Computed values

* RhFeZr<sub>2</sub> (P4/mmm): DFT-r2SCAN magnetic moment per atom 0.00 Bohr magnetons per atom
* TaAmBa<sub>2</sub>O<sub>6</sub> (C2/m): DFT-r2SCAN magnetic moment per atom 0.60 Bohr magnetons per atom